Calculations on Ga8 N5 P3 (space group No. 156) with rSCAN (remark: doubtful: it includes the strain energy of another functional's geometry) yield a formation energy from the elements of -0.38 eV per atom.
Calculations on AgZn2Sn (space group F-43m) with MACE-MPA-0 (machine-learned potential) yield an average volume per atom of 19.5 Å³ per atom.
When unstrained Co2 Ge1 (hexagonal, P63/mmc) is measured, the band gap is 0 eV (metallic, no gap). With PBE, we obtain for Co2 Ge1 (space group No. 62) (+2% equibiaxial strain in (010), other strain components zero) a calculated bandgap of 0.00 eV.
Calculations on Co4 Pd1 (space group No. 63) (ε = +3% along [100], all other strain components zero) with PBE yield a mean nearest-neighbour distance of 2.494 Å, a minimum distance from Co to its nearest neighbors of 2.467 Å and a longest Co–X distance (X = first-shell neighbor) of 3.119 Å.
With PET-MAD-S 1.6+D3(BJ) (machine-learned potential), we obtain for GaAl4As5 (space group Cm) a minimum optical phonon frequency ω_min at the Γ point (imaginary modes negative) of 77.31 cm⁻¹.
With r2SCAN, we obtain for As1 Ga1 In1 N1 (space group No. 156) a minimum optical phonon frequency ω_min at the Γ point (imaginary modes negative) of 50.08 cm⁻¹.
With r2SCAN, we obtain for O3 Sc1 Y1 (space group No. 167) an average volume per atom of 12.4 Å³ per atom.
With LDA+SOC, we obtain for ordered BaSi1.5Ge0.5 (space group No. 44) a calculated bandgap of 0.00 eV.
Calculations on Ni2 Pt1 Si6 (space group No. 139) (at p = 4.5 GPa) with PBEsol yield an average volume per atom of 13.7 Å³ per atom.
With rev-vdW-DF2, we obtain for Sn2AsI (space group Pmc21) a longest As–X distance (X = first-shell neighbor) of 2.790 Å.
With LAK, we obtain for Al2 N1 V3 (space group No. 213) ((001) in-plane biaxial strain of +1%) an average DOS within approximately ±0.4 eV of the Fermi level of 0.533 states/eV per atom.
Calculations on Bi1 Sb3 Te6 (space group No. 8) with PBE+D3(BJ) yield a formation energy from the elements of -0.15 eV per atom.
Calculations on Ba1 Ta1 Te3 (space group No. 194) with PET-OMat-S (machine-learned potential) yield an average volume per atom of 33.5 Å³ per atom.
With r2SCAN, we obtain for Ba2TiSi2O8 (space group P4bm) (+3% biaxial strain in the (001) plane) a calculated bandgap of 4.02 eV.
Calculations on ordered Ta0.5Nb0.5N (space group No. 187) with optB88-vdW yield a calculated bandgap of 0.00 eV.
With PBEsol, we obtain for K2SnSe3 (space group P-1) an effective mass of electrons of 0.33 m_e.